First-principles data

Cs4Cu3Ag (Pmm2), (001)-plane biaxial strain: +2%, cell clamped out of plane / r2SCAN meta-GGA / E(ε) − E(0) 2.858 meV per atom / mean in-plane stress (negative in compression) 0.563 GPa
Cs2K2ZnP2 (R-3m), (11-20) in-plane biaxial strain of +1.5% / PET-MAD-S 1.6 (machine-learned potential) / E(ε) − E(0) 1.689 meV per atom / mean in-plane stress (negative in compression) 0.447 GPa
GaAl3AsSb3 (R3m), +1.5% uniaxial strain parallel to [1-100] / r2SCAN meta-GGA / E(ε) − E(0) 1.766 meV per atom / axial stress under uniaxial loading (tensile positive) 1.367 GPa
MgHgSn2P4 (I-4), -1.6% uniaxial strain along [001] / r2SCAN meta-GGA / E(ε) − E(0) 1.020 meV per atom / axial stress under uniaxial loading (tensile positive) -0.795 GPa
Cs2CdS2 (Ibam), (010) in-plane biaxial strain of +1.6% / DFT-LDA / E(ε) − E(0) 2.438 meV per atom / mean in-plane stress (negative in compression) 0.738 GPa
Mg2SnS3O (Cm), shear strain of +5.4% between the [001] and [010] directions / DFT (PBEsol) / E(ε) − E(0) 3.178 meV per atom / shear stress σs 0.888 GPa
HfTiN2O (I4mm), (110) in-plane biaxial strain of +1.6% / DFT (PBEsol) / E(ε) − E(0) 8.801 meV per atom / mean in-plane stress (negative in compression) 5.748 GPa
Ga3P2As (I-4m2), (001) in-plane biaxial strain of -2% / SCAN / E(ε) − E(0) 7.529 meV per atom / mean in-plane stress (negative in compression) -3.037 GPa
CsRb2BiF6 (R3), (0001) in-plane biaxial strain of -1% / DFT (PBEsol) / E(ε) − E(0) 0.630 meV per atom / mean in-plane stress (negative in compression) -0.428 GPa
Tl2H2I3Br (Fmm2), (001) in-plane biaxial strain of +1% / DFT (PBEsol) / E(ε) − E(0) 0.552 meV per atom / mean in-plane stress (negative in compression) 0.284 GPa
Cd4BeTe5 (R3m), +1% uniaxial strain parallel to [0001] / MACE-MPA-0 (machine-learned potential) / E(ε) − E(0) 0.618 meV per atom / axial stress under uniaxial loading (tensile positive) 0.592 GPa
antiperovskite Sr3PbO (Pm-3m), (110) in-plane biaxial strain of -1% / vdW-DF2 / E(ε) − E(0) 1.864 meV per atom / mean in-plane stress (negative in compression) -0.972 GPa